Calculated properties

Calculations on the (110) surface of zinc-blende InSb in F-43m (13.9 Å film) with PBEsol yield an E_vac − E_CBM of 4.08 eV. Measurements on it find an electron affinity of 4.59 eV (single crystal, (110) face, photoelectric threshold minus gap). With PBE, we obtain for the (11-20) surface of PbSnSSe in R3m (8.5 Å film) an E_vac − E_CBM of 3.46 eV. With r2SCAN, we obtain for the (111) surface of vacancy-ordered double perovskite rubidium hexaiodoplatinate (12.9-Å-thick slab) an E_vac − E_CBM of 4.85 eV. Calculations on the (110) surface of orthorhombic tridymite (silica) in C2221 (13.2-Å-thick slab) with TPSS yield an E_vac − E_CBM of 4.75 eV. As measured, SiO2 (amorphous) has an electron affinity of 0.9 eV (300 K, approximate). With PBEsol, we obtain for the (100) surface of AlIn2N3 in Cmc21 (15.3-Å-thick slab) an E_vac − E_CBM of 4.44 eV. Calculations on the (11-20) surface of Al3PAs2 in P3m1 (7.9-Å-thick slab) with vdW-DF-cx yield an E_vac − E_CBM of 4.21 eV. With PBEsol, we obtain for the (100) surface of HfTiO4 in Pmn21 (3.9 Å film) an E_vac − E_CBM of 3.26 eV. Calculations on the (001) surface of rock-salt ZnO in Fm-3m (4.3 Å film) with PBEsol yield an E_vac − E_CBM of 4.47 eV. Experiment gives ZnO (P63mc) an electron affinity of 4.3 eV (quoted as conduction band energy). Calculations on the (001) surface of stannous fluoride in P41212 (10.6-Å-thick slab) with PBEsol yield an E_vac − E_CBM of 2.47 eV. With PBE+D3(BJ), we obtain for a sheet of In2SeS in R3m (1 ML) (remark: doubtful) an E_vac − E_CBM of 4.33 eV. Calculations on the (010) surface of Ta2O5 in Pmmn (13.1 Å film) with r2SCAN yield an E_vac − E_CBM of 4.32 eV. In the lab, Ta2O5 (phase not stated) shows an electron affinity of 3.3 eV. Calculations on a sheet of BeCl2 in P-3m1 (1 layer) with HSE06@PBE yield an E_vac − E_CBM of 1.21 eV. With LDA, we obtain for the (11-20) surface of Sn2GeSeTe2 in P3m1 (6.4 Å film) an E_vac − E_CBM of 4.22 eV. With revPBE, we obtain for the (100) surface of PNbS4 in I-4 (8.4 Å film) (remark: doubtful: the cells may differ in a second way, such as a distortion that only some of them made, so their differences needn't come from the stated change) an E_vac − E_CBM of 5.24 eV. Calculations on the (100) surface of In3P2As in Imm2 (8.3-Å-thick slab) with HSE06@PBE yield an E_vac − E_CBM of 3.63 eV. With r2SCAN+D3(BJ), we obtain for the (11-20) surface of ZnHgSSe in P3m1 (8.0-Å-thick slab) an E_vac − E_CBM of 4.20 eV. With PBE, we obtain for a sheet of Mo2W2Se6TeS (remark: doubtful) an E_vac − E_CBM of 3.83 eV. Calculations on a sheet of BiSbTe3 in C2/m (1 ML) with LDA yield an E_vac − E_CBM of 4.54 eV. With PBEsol+D3, we obtain for the (11-20) surface of Al2InBP4 in P3m1 (9.4-Å-thick slab) an E_vac − E_CBM of 4.10 eV. Calculations on a sheet of 1T-HfS2 in P-3m1 (4 layers) with rev-vdW-DF2 yield an E_vac − E_CBM of 5.42 eV. With r2SCAN+rVV10, we obtain for a sheet of GaInSe3 in R3m (1 ML) (remark: doubtful) an E_vac − E_CBM of 5.70 eV. With PBE, we obtain for the (11-20) surface of Al2NP in R3m (3.4-Å-thick slab) an E_vac − E_CBM of 3.21 eV. With PBEsol+D3(BJ), we obtain for a sheet of In2TeSe in R3m (3 monolayers) (remark: doubtful) an E_vac − E_CBM of 4.27 eV. Calculations on the (010) surface of Ga2AlAs2Sb in Imm2 (4.1 Å film) with HSEsol yield an E_vac − E_CBM of 3.66 eV.